Calculated properties

| crystal | space group | system | theory | remark | result |
|---|---|---|---|---|---|
| α-cristobalite SiO2(101) surface with 4.9 single silanol groups per nm² | - | band of the C-C stretch of CH bonded to two C and Hf (the lower in wavenumber of 2 such; one mode per cell) at the reacting site after the step O-H* + Hf(MeCp)2Me(OMe) → O-Hf(MeCp)Me(OMe)* + MeCpH, 1.6 nm² cell | PBEsol | such values missed their lab check in r2SCAN+rVV10; the product may have lower forms | harmonic frequency 1360 cm^-1 |
| W2N | I41/amd | isolated [100] wire in vacuum, 0.93 nm in diameter,, 24 atoms per repeat, as W16N8 | RPBE on rescaled r2SCAN geometries | not checked against measurements | energy per atom relative to the bulk crystal at 0 K 0.720 eV per atom; excess energy normalized by the nominal surface area at 0 K 2.17 J m-2 |
| interfacial Y in the Cu(111)/N-TiN(111) coincidence interface (N-terminated TiN) | - | one solute atom per 0.66 nm², matched at 4:3 surface cells, rotated by 30°, TiN strained by -2.4% and -2.4% | RPBE | the same calculation in r2SCAN missed its lab check; an idealized interface, with no sites tried inside the TiN; may depend strongly on the coverage; the two sides sheared, so it depends on the coverage | ΔW_sep per solute atom (Rice-Wang), solute on the TiN fracture surface, negative for embrittlement -1.99 eV |
| reaction NiCp(NO)* → Ni(cyclo[CCHCHCHCH])(NO)* + H* on Ni-terminated δ-Ni2Si(100) (axes b < a < c) precovered with 13.4 Si per nm² | - | 1.05 nm² cell | optB88-vdW//rev-vdW-DF2 | the same calculation in rev-vdW-DF2 missed its lab check on clean surfaces' barriers; the surface itself rearranges; it binds differently on the clean surface | ΔΔE_TS (covered − clean, each vs. gas phase) 0.53 eV |
| zircon-type HfSiO4 | - | N–Al defect pair (N_{O}–Al_{Si}), in its lowest form at each charge | HSE06 | the supercell may bias an open shell's anisotropy; not checked against measurements | lowest eigenvalue of the elastic dipole tensor in charge state +3, with the Fermi level at the VBM (positive for lattice expansion) 1.8 eV; middle eigenvalue of the elastic dipole tensor, charge state +3, EF at the valence band maximum (positive for lattice expansion) 11.0 eV; highest principal component of the elastic dipole tensor, P_max (charge state +3, Fermi level at the valence band maximum, positive for expansion of the host) 21.6 eV |
| thermal ALD of TiSi2 on Si/Ti-terminated C54-TiSi2(131) (axes a < b < c) from TiBr4, then SiH4 | - | doses: 10 Pa for 2 s then 100 Pa for 10 s, with 5 s purges | a mean-field microkinetic model on optB88-vdW//rev-vdW-DF2 (worse than guessing on published processes) | this model missed its lab check; some by-products' volatility is assumed; saturation is unsure, as dense layers rebuild the surface | low-temperature edge of the ALD window for temperatures scanned from 50 to 400 °C 400 °C; maximum deposition temperature within the ALD window, scanned from 50 to 400 °C 400 °C |
| wurtzite GaN | - | antisite N on the Ga sublattice, charge -2, spin 1, about C1 symmetry, nucleus: N with 1 N at 1.27 Å and 1 Ga at 1.91 Å, part of the defect and with the most spin | DD-PBE0 on HSE06 geometries | the state is in doubt; the ground state is unsure | ¹⁴N isotropic hyperfine coupling constant 33.0 MHz; axial part b of the ¹⁴N hyperfine interaction (A∥ = a_iso + 2b) -14.6 MHz; e²Qq/h (¹⁴N) -0.66 MHz; ∫(ρ↑ − ρ↓) dV over the atom's Voronoi cell 1.029 electrons |
| thermal ALD of MoSi2 on Mo/Si-terminated tetragonal MoSi2(110) from MoCl4, then SiH2I2 | - | doses: 10 Pa for 2 s then 100 Pa for 10 s, with 5 s purges | a mean-field microkinetic model on RPBE//rev-vdW-DF2 (worse than guessing on published processes) | this model missed its lab check; some by-products' volatility is assumed; a dose's limit may be the assumed depth at some temperatures | low-temperature edge of the ALD window for temperatures scanned from 50 to 400 °C 150 °C; maximum deposition temperature within the ALD window, scanned from 50 to 400 °C 400 °C |
| β-Si3N4(0001) with 6.0 NH2 and 6.0 NH per nm² | - | C atom (in a molecule with no bond to the surface; bonded to 2 H, N and C; one of 4 alike) of intact adsorbed Zr(NEtMe)4, coverage 0.67 per nm² | r2SCAN ΔSCF on r2SCAN+rVV10 geometries | its lab check passed, but had no case like this | C 1s binding energy (referenced to the vacuum level of the adsorbate-free surface, calibrated to one measured line) 290.19 eV |
| HfZrO4 | Pc | F on O's site next to Y on Hf's site, polar orthorhombic phase, Hf and Zr in alternate (001) planes, charge +1, spin 1/2, on the O site with 2 Hf and 1 Zr at a mean 2.11 Å, about C1 symmetry, nucleus: O with 2 Zr at 2.09 to 2.16 Å and 1 Hf at 2.16 Å, 2.73 Å from the atom with the most spin | r2SCAN on HSE06 geometries | a lower, rearranged state exists | eQV_zz/h at the ¹⁷O nucleus 0.86 MHz; ∫(ρ↑ − ρ↓) dV over the atom's Voronoi cell 0.051 electrons |
| protolytic elimination of CH4 from SiCl(CH3)(OH)2 + H2O to form SiCl(OH)3 in the gas phase | - | - | transition-state theory with Eckart tunneling on ωB97M-V//ωB97X-D3(BJ) | this method missed its lab check on rates; a lower saddle may exist | common logarithm of the limiting high-pressure reaction probability per collision at 100 °C -27.6; common logarithm of the limiting high-pressure reaction probability per collision at 200 °C -23.1; common logarithm of the limiting high-pressure reaction probability per collision at 300 °C -20.1; common logarithm of the limiting high-pressure reaction probability per collision at 400 °C -18.0 |
| H at the Σ7 (321)[-111] symmetric tilt grain boundary in bcc W | - | interstitial, 2.66 solute atoms per nm² | r2SCAN + Landauer transport | this method missed its lab check on pure metals' clean boundaries; may not be converged | excess specific resistance relative to the clean boundary -0.010 fΩ m²; Sharvin-corrected specific resistance 1.16 fΩ m²; mean electron reflectance 49.1 %; conductance per area from the Landauer formula 0.4222 ×10¹⁵ S/m² |
| gas-phase protolysis RhCp(CO)2 + CH3C(O)OH → Rh(CH3C(O)O)(CO)2 + CpH | - | - | ωB97X-D3(BJ) | - | ΔS‡ (298 K, 1 bar, singlet path, vs. separated reactants) -176.9 J/(mol K); ΔZPE‡ (singlet, relative to separated reactants) -12.7 kJ/mol |
| RhF6* dissociation to RhF5* + F* on CH3/Rh(111) with 6.0 CH3 species/nm² | - | 1.01 nm² cell | harmonic transition-state theory on rev-vdW-DF2 | this method missed its lab check on clean surfaces' barriers; the search may have missed a lower arrangement of the layer; any barrier to entering the layer is left out; may be too fast, as any rise to the separated fragments isn't counted | log10 of the reactive sticking coefficient at 300 °C, neglecting site blocking by the layer 0.0 |
| gallium dangling bond bonded to three N with Ge substituted for the gallium atom, near the interface of Si3N4 on the polar faces of GaN | - | 0.6 Å into the GaN from interface 1, the Ga face, (0001), of GaN against Si3N4 | HSE06 | one site in one model | net spin moment of the cell at charge +2 0.00 μB; nearest-neighbor distance of the Ge atom, to N, charge state +2 1.797 Å; intrinsic atomic orbital (IAO) partial charge of Ge in charge state +2 1.31 e |
| clean Si(001)-2×1 whose outermost layer is P | - | neutral Sb atom on Si's site, 2.36 nm² cell | r2SCAN+rVV10 | this method missed its lab check; a carrier lies partly on the slab's underside; a state is metallic, and so sensitive to the k-mesh; includes a rearrangement of the surface | E_seg (9th → 3rd atomic layer, beneath a dimer row), negative when favorable 0.15 eV |